Calculated properties

r2SCAN+rVV10 predicts that HCl-treated MoO3(010) (alpha phase, bare before treatment, 7.0 molecules adsorbed per nm²) (1.29 nm² cell) (remark: a rebuilt layer, which a real surface needn't reach; from a provisional projection; the slab may be too thin) has an arithmetic mean of the Cl-Mo ICOHP over added Cl atoms bonded to 1 Mo of -4.82 eV and an ICOBI_avg (Cl–Mo) for added Cl with 1 Cl–Mo bonds of 0.89.